First-principles data

At the rev-vdW-DF2 level, Ir_Pt in A15 Mo3Pt (dopant: Ir, 12.5%) (remark: doubtful) shows an electronic DOS in a window of about ±0.4 eV centered on the Fermi energy of 1.042 states/eV per atom.